Computed values

formula, symmetry, case, theory, remark, result
dissociation of adsorbed SiN into adsorbed N and Si on Al/Co-terminated CoAl(110), -, -, harmonic transition-state theory on RPBE//rev-vdW-DF2, -, "lg(k_fwd/s⁻¹) at 200 °C 4.6; lg(k_fwd/s⁻¹) at 300 °C 6.0; lg(k_fwd/s⁻¹) at 400 °C 7.0; log10 kb (s⁻¹ per site, unit coverages) at 300 °C 5.9"
SiC, F-43m, "P on C's site at the intrinsic stacking fault on (111), charge +1, relative to its site in the bulk on the polar fault's lower-energy side", PBEsol on rescaled r²SCAN geometries (VASP), not checked against measurements; uncertain by about 0.01 eV from the potential step across the fault, "site energy E_site in hexagonal (ABA) stacking at a distance of 0.3 Å from the central plane of the fault in the anion-face direction 0.145 eV; E_site at d = 2.2 Å from the fault center (cation-face side, hexagonal layer) 0.005 eV; site energy at 4.7 Å from the fault center toward the cation face (cubic stacking) -0.033 eV"
a shorted capacitor of polar (Pca21) Hf0.5Zr0.5O2 (001) between N-ended WN(0001) electrodes, -, "8 cation planes thick, ordered alloy, NiAs-type WN strained to fit the film, abrupt single-domain model, polarization counted from cubic fluorite", LDA on r²SCAN+rVV10 geometries, not checked against measurements; the electrode is strained by up to 7.2%; the relaxation didn't fully converge; an electrode reconstructed, out-of-plane electric field Ez inside the film (negative if antiparallel to P) 7.6 MV/cm
amorphous Si3N4 with 4.3 NH2 and 4.3 NH per nm², -, "reaction N-H* + Ru(acac)3 → N-Ru(acac)2* + Hacac (Ru(acac)3 = tris(acetylacetonato)ruthenium) at a full inhibitor layer of acetic acid (bound by AcOH + NH2* → C2H3O2* + NH3; 4.3 per nm²), 1.16 nm² cell, gas at 10 Pa", transition-state theory on rev-vdW-DF2//r²SCAN+rVV10, "not checked against measurements; crowded by its periodic images; from a constrained structure, not a true saddle; its edge-sharing tetrahedra may be unusually reactive; one patch of a glass that a learned potential made; the slab has a lower form; with estimated vibrations", Arrhenius activation energy of the reaction from the adsorbed state at 250 °C 4.09 eV; log10[k(250 °C)/s⁻¹] for the adsorbed precursor state reacting -27.7
amorphous In-Ga-Zn-O (In:Ga:Zn = 5:1:6), -, "In atom (bonded to 5 O at 2.08 to 2.22 Å), undefected host, quenched structure no. 2", r²SCAN with semicore states, "such values missed their lab check, which had only other elements; a learned potential made the glass", ¹¹⁵In nuclear quadrupole coupling constant (C_Q) -193 MHz
"HNMe2 adsorbed on hydroxylated monoclinic HfO2(-111), with 2.3 terminal OH and 2.3 bridging OH per nm²", -, "not dissociated, surface concentration 0.76E14 cm-2", r²SCAN+rVV10, -, adsorption-induced deformation energy of the surface 0.27 eV; E_def(adsorbate) 0.05 eV; adsorbate-surface interaction energy E_int at the adsorbed geometry -1.85 eV; non-local dispersion part of the adsorption energy -0.33 eV
Mg-doped polar orthorhombic HfO₂ (Pca2₁) with Mg on 3.12% of cation sites and charge-compensating vacancies on 1.56% of O sites, -, "(111) film, -3% biaxial strain, Hf₃₁MgO₆₃ SQS cell, single domain, axis 1 = long axis, axis 3 ∥ P (fluorite reference)", PBEsol, not checked against measurements, elastic modulus C11 435 GPa; elastic modulus C22 409 GPa; elastic modulus C33 390 GPa; elastic modulus C23 144 GPa; elastic modulus C13 147 GPa; elastic modulus C12 186 GPa
low-density a-InGaZnO₄ (ρ = 4.75 g/cm³), -, "O atom (bonded to 2 Ga and 1 Zn at 1.82 to 2.14 Å), undefected host, quenched structure no. 2", r²SCAN with semicore states, such values missed their lab check; a learned potential made the glass, ¹⁷O quadrupolar coupling constant C_Q -5.45 MHz
"Cl₂(ads) on dehydrated amorphous SiO₂, 1.4 free OH per 100 Å², strained Si exposed", -, "not dissociated, surface concentration 0.69E14 cm-2", rev-vdW-DF2//r²SCAN+rVV10, "the same calculation in r2SCAN+rVV10 missed its lab check; one small patch, and a learned potential made the glass; the surface is metastable, as it has a lower form", Ead (negative values indicate attraction to the surface) -0.36 eV
PtAl, P213, "free-standing 1.5 nm diameter [110] nanowire, 84 atoms per repeat, as Al42Pt42", RPBE on rescaled r²SCAN geometries, functionals differ widely on its moments, highest atom-resolved magnetic moment 0.08 μ_B; min. on-site moment μ_min (negative if antiparallel to μ_max) 0.00 μ_B; net total of the atom-resolved magnetic moments (84-atom cell) 0.15 μ_B
an In dangling bond (backed by two As and one O) with added F near the interface of HfO2 on In-terminated InAs(001), -, "0.2 Å into the InAs from interface 1, the upper cation-terminated (001) face of InAs against HfO2", r2SCAN, one site in one model; shallow levels aren't counted; a lower structure may be missing; the passivant also bonds to other atoms, stable charge state q for EF anywhere in the InAs band gap 0.00 e
the gas-phase reaction Bi(NHtBu)3 → Bi(NH2)(NHtBu)2 + Me2C=CH2, -, -, transition-state theory on ωB97M-V//PBE0-D3(BJ), not checked against measurements, log10(k∞/s⁻¹) at 200 °C -16.4; log10(k∞/s⁻¹) at 300 °C -11.1; log10(k∞/s⁻¹) at 400 °C -7.4